First-principles data

[LDA on r2SCAN+rVV10 geometries] unsupported 6-cation-layer (111) slab cleaved from ferroelectric o-HfO2 (Pca21), polar axis c, 1 × (OH⁻ on +P face, H⁺ on −P face) per 45 Å² cell, 2 La on Hf sites and 1 O vacancy per cell, dopants in the central cation layers (remark: not checked against measurements): La dissolution energy from hexagonal-phase La2O3, with monoclinic HfO2 as by-product = 0.273 eV per La
[GGA-PBEsol] a-SiO2 with 4.1 surface OH sites per nm², band of the N-C stretch of CH3 bonded to N (mixed with the N-C stretch of CH2 bonded to C and N; the higher in wavenumber of 2 such; one mode per cell) at the reacting site before the step (O)2Hf(NEtMe)2* + H2O → (O)2Hf(NEtMe)(OH)* + HNEtMe (earlier: Hf(NEtMe)4 binds at O-H and loses NEtMe as HNEtMe, then the grafted group loses NEtMe as HNEtMe to another O-H), supercell cross-section 1.5 nm² (remark: not checked against measurements; one small patch, and a learned potential made the glass; rough, from few k-points): IR band intensity per simulation cell (sum over both field directions parallel to the surface) = 28 km/mol